Simulation summary

Within HSE06+D3, BePtBr4 (C2/c) is found to have a formation energy of -0.63 eV per atom. Within r2SCAN, Li8Sb2O8(O2) (P-1) is found to have a volume of 9.4 Å³ per atom.